{"formula": "α-tin monoxide", "case": "vanadium substituting for Sn", "xc": "DD-RSH-CAM", "remark": "a charge may not be stable; this method missed its lab check", "highest stable charge state [e]": 1, "lowest stable charge state [e]": 0.00}
{"formula": "MgZn₃Se₄", "sg": "P4̄3m, cubic", "case": "La substituting for Mg, alloy with ordered site occupancies", "xc": "DD-RSH-CAM", "remark": "this method missed its lab check", "highest stable charge state [e]": 1, "lowest stable charge state [e]": 0.00}
{"formula": "Zn4SeS3", "sg": "P-43m", "case": "interstitial Cl, an ordered alloy", "xc": "DD-RSH-CAM", "remark": "a lower state may be missing; the guest may have taken a host atom's site; a further charge may be stable; this method missed its lab check", "highest stable charge state [e]": 1}
{"formula": "Ga₃AlP₄", "sg": "P4̄3m, cubic", "case": "Mg substituting for Ga, alloy with ordered site occupancies", "xc": "DD-RSH-CAM", "remark": "this method missed its lab check", "highest stable charge state [e]": 0.00, "lowest stable charge state [e]": -1}
{"formula": "MgZnSe₂", "sg": "P4̄m2, tetragonal", "case": "B at an interstitial site, alloy with ordered site occupancies", "xc": "DD-RSH-CAM", "remark": "a lower state may be missing; this method missed its lab check", "highest stable charge state [e]": 3, "lowest stable charge state [e]": -1}
{"formula": "InAl₇N₈", "sg": "Cm, monoclinic", "case": "Ce substituting for In, alloy with ordered site occupancies", "xc": "HSE06", "remark": "not checked against measurements", "highest stable charge state [e]": 1, "lowest stable charge state [e]": 0.00}
{"formula": "BiSbTe3", "sg": "P2/m", "case": "Ag on Sb's site, an ordered alloy", "xc": "r²SCAN+rVV10 with HSE06 band edges", "remark": "a further charge may be stable; this method missed its lab check", "highest stable charge state [e]": 0.00, "lowest stable charge state [e]": -2}
{"formula": "In3AlAs4", "sg": "P-43m", "case": "Au on In's site, an ordered alloy", "xc": "DD-RSH-CAM", "highest stable charge state [e]": 0.00}
{"formula": "HZO (HfZrO₄)", "sg": "Cmmm, orthorhombic", "case": "La substituting for Zr", "xc": "r²SCAN with HSE06 band edges", "remark": "the carriers may be the host's own; a charge may not be stable; this method missed its lab check", "highest stable charge state [e]": 1}
{"formula": "Ga7AlAs8", "sg": "F-43m", "case": "Mn on Ga's site, an ordered alloy, on the 4a site with 4 As neighbours at a mean 2.46 Å", "xc": "DD-RSH-CAM", "remark": "a further charge may be stable; this method missed its lab check", "highest stable charge state [e]": 0.00, "lowest stable charge state [e]": -1}
{"formula": "2% biaxially compressed free-standing ML 2H-WS₂ containing one F_S defect", "xc": "dielectric-dependent range-separated hybrid r²SCAN", "most positive stable charge state [e]": 1, "most negative stable charge state [e]": -1}
{"formula": "cadmium telluride (CdTe)", "case": "O at an interstitial site", "xc": "r²SCAN+rVV10 with HSE06 band edges", "remark": "a lower state may be missing; a further charge may be stable", "highest stable charge state [e]": 0.00, "lowest stable charge state [e]": -2}
{"formula": "silicon carbodiimide nitride (Si₂CN₄)", "sg": "Aea2, orthorhombic", "case": "Ag substituting for C", "xc": "DD-RSH-CAM", "remark": "a further charge may be stable", "highest stable charge state [e]": 1, "lowest stable charge state [e]": -3}
{"formula": "Al8SbAs7", "sg": "F-43m", "case": "Fe on Al's site, an ordered alloy, on the 16e site with 3 As + 1 Sb neighbours at a mean 2.49 Å", "xc": "HSE06", "remark": "a further charge may be stable; this method missed its lab check", "highest stable charge state [e]": 0.00, "lowest stable charge state [e]": -1}
{"formula": "MgZn₇Se₈", "sg": "F4̄3m, cubic", "case": "Y substituting for Zn, chemically ordered alloy, 4b site, 4 Se neighbors, mean bond length 2.47 Å", "xc": "DD-RSH-CAM", "remark": "this method missed its lab check", "highest stable charge state [e]": 1, "lowest stable charge state [e]": 0.00}
{"formula": "tellurantimony (antimony telluride)", "case": "Pd substituting for Sb", "xc": "HSE06", "remark": "a further charge may be stable; this method missed its lab check", "highest stable charge state [e]": 0.00}